Computed values

Crystal & System & Method & Remark & log10 P at 25 °C for that cell (dilute-gas permeability P in mol/(m·s·Pa)) & log10 P at 200 °C for that cell (dilute-gas permeability P in mol/(m·s·Pa)) & log10 P at 400 °C for that cell (dilute-gas permeability P in mol/(m·s·Pa)) \\
\hline
trigonally bonded (sp²) a-BN & one Xe atom, at the diffusion-path bottleneck for a single cell, surrounding ring of 7 B and 7 N, nearest atom of the undisturbed glass 1.55 Å from the centre, closest gas–glass pair Xe–B at 2.44 Å & transition-state theory on r²SCAN+rVV10 & not checked against measurements; the glass is a bond-switching model; bonds of the glass change; uncertain by an order of magnitude or more; a real film may be far more permeable & -124.8 & -84.1 & -63.5 \\